DFT results

gaseous MoF
functional: PBE0-D3(BJ)
Mo-F internuclear separation (center-ligand): 1.891 angstrom
IAO net atomic charge on the central molybdenum atom: 0.57 e
net Bader charge on the Mo center: 0.70 e

an adlayer of atomic N on Si-terminated HfSi(210) (axes b < c < a), 1.07 nm² cell
functional: harmonic free energies on rev-vdW-DF2
remark: not checked against measurements; rough, and ignores reactions; a lower bound, as no denser layer was counted
θ_eq at 200 °C and 10 Pa N₂: 15.9 per nm²
θ_eq at 300 °C and 10 Pa N₂: 15.9 per nm²
θ_eq at 400 °C and 10 Pa N₂: 15.9 per nm²

clean (111) surface of rhodium, O atom (in CO; bonded to C) of reacted Co(CO)3(NO) (split into C2CoNO3 (on Rh) and CO (on Rh)), adsorbed at an areal density of 1.01/nm²
functional: r2SCAN ΔSCF on r2SCAN+rVV10 geometries
remark: not checked against measurements; other products may be lower
O 1s BE shift (after adding the work function of the surface without adsorbates, reference: O attached to C in Co(CO)₃(NO) vapor): -4.63 eV
initial-state term of ΔE_B(O 1s) relative to O attached to C in Co(CO)₃(NO) gas, after adding the work function Φ of the adsorbate-free surface: -1.24 eV
final-state relaxation contribution to the O 1s chemical shift from oxygen bonded to carbon in the free Co(CO)₃(NO) molecule, vacuum-referenced by adding the adsorbate-free surface's work function: -3.39 eV

sapphire (alumina), Ga dopant on an Al site, spin state with total moment 0 μB for defect charge 0 and 1 μB for defect charge -1
functional: r2SCAN + one-dimensional multiphonon theory with HSE06 coupling
remark: one charge is never the lowest (negative U); from an extrapolated curve; such values missed their lab check badly, and real capture can be far faster
electron capture cross-section σ_n at 300 K via direct multiphonon emission, defect charge q = 0 before capture: 4.4e-18 cm²

one N atom replacing one O atom in amorphous In-Zn oxide (In:Zn atomic ratio 1:2), E_F at CBM, vs. ½N₂ and ½O₂, original O-site coordination: 1 Zn (1.88 Å) + 2 In (2.03, 2.05 Å)
functional: DD-PBE0
remark: a learned potential made the glass; not checked against measurements, and a related check on crystals missed; a single hole may be bound too weakly; one site in one model
defect formation energy, q = 0: 4.59 eV

amorphous 3:1:2 indium-gallium-zinc oxide, Zn atom (bonded to 4 O at 1.90 to 2.02 Å), defect-free, melt-quenched sample 2
functional: DFT-r2SCAN
remark: such values missed their lab check; a learned potential made the glass; the sign means little, as η is near 1
C_Q (e²qQ/h) of ⁶⁷Zn: -14.7 MHz
quadrupole asymmetry parameter η: 0.96

NCCHO adsorbed on Cu(111)
functional: r2SCAN+rVV10//rev-vdW-DF2
remark: the same calculation in rev-vdW-DF2 missed its lab check
chemisorption or physisorption energy (negative if bound): -1.13 eV
formation energy (gas-phase reference states: NH₃, CH₄, H₂O, H₂): 5.40 eV

C₂H₂ on Ni(111)
functional: detailed balance with unit sticking on rev-vdW-DF2
remark: this method missed its lab check on binding energies
log10(k_des/s⁻¹) at 200 °C: -12.8
log10(k_des/s⁻¹) at 300 °C: -7.6
log10(k_des/s⁻¹) at 400 °C: -4.0

layered hexagonal (held flat) AlN with Mg on 25% of the cation sites and Si on 25% of the cation sites, stress-free, one quasi-random Al24Mg12Si12N48 cell
functional: HSE06 on r2SCAN+rVV10 geometries
remark: not checked against measurements
total energy difference with respect to the wurtzite phase: 267.1 meV per formula unit

zinc blende indium phosphide in F4̄3m, Ru dopant on an In site, N_defect = 1e20 cm^-3, charge state +1, free-carrier scattering omitted
functional: r2SCAN + T-matrix and Boltzmann transport
remark: this method missed its lab check on dopants that give free carriers; the defect's scattering is probably a little low
average inverse relaxation time for phonon-defect scattering at 0.5 THz: 0.015 ns⁻¹
average inverse relaxation time for phonon-defect scattering at 1 THz: 0.49 ns⁻¹
average inverse relaxation time for phonon-defect scattering at 1.5 THz: 8.4 ns⁻¹
average inverse relaxation time for phonon-defect scattering at 2 THz: 37 ns⁻¹
average inverse relaxation time for phonon-defect scattering at 3 THz: 54 ns⁻¹

LiRh₃ in Imm2, axes a < c < b
functional: RPBE + Boltzmann transport with electron-phonon scattering
remark: the same calculation in r2SCAN missed its lab check on Hall coefficients for a constant mean free path; so anisotropic that a polycrystal's value can lie far from the mean
low-field ordinary Hall constant at 295 K for a field applied along the a direction (positive if hole-like): 1.06 ×10⁻¹⁰ m³/C
ordinary Hall effect (OHE) coefficient in a weak b-axis magnetic field at 295 K (negative for electrons): 1.37 ×10⁻¹⁰ m³/C
weak-field ordinary Hall constant at 295 K for a c-axis field (positive if hole-like): 1.76 ×10⁻¹⁰ m³/C
orientationally averaged weak-field ordinary Hall coefficient at 295 K: 1.40 ×10⁻¹⁰ m³/C
lattice-scattering-limited Hall mobility at 295 K based on averages over directions: 11 cm²/Vs

InGaZnO₄ (IGZO) in P2/m, Zn-on-Ga antisite neighboring a Zn-on-Ga antisite, Ga and Zn ordered in rows, charge -1, spin 1/2, about Cs symmetry, nucleus: O with 3 Zn at 2.00 to 2.04 Å, with the most spin
functional: r2SCAN on HSE06 geometries
¹⁷O NQCC: -9.92 MHz
spin density integrated over the atom's Voronoi cell: 0.656 electrons

Ge–O bond cleavage in Ge(OH)₂F-OSiH₃ (a cluster model of SiGe oxide) by aqueous OH⁻, associative pathway, 3 additional explicit waters, etchant concentration 1 mol/L
functional: LC-ωPBE-D3(BJ)/SMD//B3LYP-D4
remark: this method missed its lab check
overall free-energy barrier ΔG‡ (25 °C, largest climb from the reactants or any earlier minimum): 49.7 kJ/mol
log₁₀(k_TST/s⁻¹) per bond (25 °C, [etchant] = 1 M): 4.1

Zn–ligand bond cleavage in Zn(N(CH₃)₂)* to give Zn* + N(CH₃)₂* on Mo(110)
functional: rev-vdW-DF2
remark: the saddle has no imaginary mode on a rigid slab; the barrier may be too low, as DFT didn't follow the whole path
zinc-nitrogen distance in the activated complex (bond being broken): 2.63 angstrom
q_Bader(ads) at the TS: -0.42 e
zero-point energy contribution to the forward activation barrier: -0.02 eV

a-HfO₂ with a surface OH coverage of 6.7 per nm², (benzene)(1,3-cyclohexadiene)ruthenium adsorbed, cell footprint 1.19 nm²
functional: ωB97M-V//r2SCAN+rVV10
remark: not checked against measurements; one patch of a glass that a learned potential made
E_ads of the molecule (negative = bound): -1.39 eV

the aqueous conversion of [Sn(C2H4O2)(OH)(H2O)2]⁺ (distorted seesaw, singlet, ligand bound by 1 carboxyl O, protonated at carboxyl O) to [Sn(C2H3O2)(H2O)2]⁺ (pyramidal, with the ion at the apex, singlet, ligand bound by 2 carboxyl O), balanced by liquid water; ligand, in any protonation state: acetate
functional: r2SCAN-D4/SMD//B3LYP-D4 with no outer waters
remark: not checked against measurements
standard Gibbs free energy change at 25 °C: -6.9 kJ/mol

reaction Ta(Cp)* + H* → Ta* + CpH* on Al-terminated Al3Ta(110)
functional: harmonic transition-state theory on r2SCAN+rVV10//rev-vdW-DF2
remark: the same calculation in rev-vdW-DF2 missed its lab check on barriers; only an estimate, as no saddle converged
base-10 logarithm of the per-site forward rate constant in s⁻¹ at 200 °C and unit coverages: -21.1
base-10 logarithm of the per-site forward rate constant in s⁻¹ at 300 °C and unit coverages: -14.9
base-10 logarithm of the per-site forward rate constant in s⁻¹ at 400 °C and unit coverages: -10.5
log10 k_b (s⁻¹ per site, unit coverages) at 300 °C: 9.3

cubic diamond (carbon), substitutional Ga dopant, spin state with total moment 1 μB for defect charge 0 and 0 μB for defect charge -1
functional: HISS
remark: this method missed its lab check
E(0/-1) - E_VBM: 1.20 eV
E_CBM - E(0/-1): 4.81 eV

substrate-free Hf₀.₅Zr₀.₅O₂ film with a thickness of 4 cation layers, cut parallel to the (001) plane of the polar Pca21 crystal, polar axis: c, ordering: alternate Hf/Zr planes, supercell: 1×2, O²⁻ transferred from negative to positive face: 1 per 53 Å²
functional: HSE06 on r2SCAN+rVV10 geometries
remark: not checked against measurements; it may have no barrier to the lower form; rough, as the bare film leaves this phase; only metastable
reaction energy ΔE_r for placing charges on the bare slab's two surfaces (per pair, exothermic if negative): 3.177 eV

gaseous c-C3F6O, name: hexafluoropropylene oxide
functional: CCSD(T)//ωB97X-D3(BJ)
remark: not checked against measurements
adiabatic ionization energy (AIE) including structural rearrangement of the cation: 10.78 eV
adiabatic electron affinity (anion optimises to a rearranged structure): 1.77 eV
vertical detachment energy of the rearranged anion: 5.24 eV

intermediate in the aqueous cleavage of the Si-O bond of SiH3-OSiH3 (a cluster model of hydrogen silsesquioxane) by OH⁻, 3 further explicit waters, etchant at 1 mol/L, associative path; at this point: adduct
functional: B3LYP-D4/C-PCM
Si–O distance to the leaving group: 1.875 angstrom

clean C54-TiSi₂(001), reaction SiMe2(NMe2)2 → C6H17N2Si* + H* (by C-H scission; SiMe2(NMe2)2 = bis(dimethylamino)dimethylsilane), 1.57 nm² supercell, gas pressure 10 Pa
functional: transition-state theory on rev-vdW-DF2//r2SCAN+rVV10
remark: this method missed its lab check on sticking probabilities; assumes that the H is carried off; other bonds change too; the slab has a lower form
base-10 logarithm of the per-site net rate in s⁻¹ at 150 °C, assuming no competing reactions: 1.4
base-10 logarithm of the per-site net rate in s⁻¹ at 250 °C, assuming no competing reactions: 0.4
base-10 logarithm of the per-site net rate in s⁻¹ at 350 °C, assuming no competing reactions: -0.2
base-10 logarithm of the per-site net rate in s⁻¹ at 450 °C, assuming no competing reactions: -0.6

amorphous 2:1:1 indium-gallium-zinc oxide, In atom (bonded to 6 O; 2.77 Å from the defect) at an O vacancy holding two H (charge +2; as one H on metal and a hydroxyl; the missing O was bonded to 1 In, 1 Ga and 1 Zn; nearest metals Ga at 1.8 Å, Zn at 2.1 Å, In at 2.1 Å, Ga at 3.0 Å and Zn at 3.6 Å)
functional: HSE06 on r2SCAN geometries
remark: such values missed their lab check, which had only other elements; a learned potential made the glass; includes a lasting rearrangement of the glass; the sign means little, as η is near 1
¹¹⁵In quadrupolar coupling constant C_Q: -157 MHz

gaseous RhOCl, name: chlorooxorhodium
functional: ωB97M-V//ωB97X-D3(BJ)
remark: not checked against measurements; a ground state's spin is unsure
adiabatic ionization energy (AIE): 10.03 eV